Simulation summary

tetragonal (P42/nmc) ZrO2 with Te on 6.25% of the cation sites, stress-free, one quasi-random Zr30Te2O64 cell | HSE06 hybrid DFT (remark: not checked against measurements; the tetragonal cell is distorted, and is tetragonal only on average) | direction-averaged optical permittivity 4.77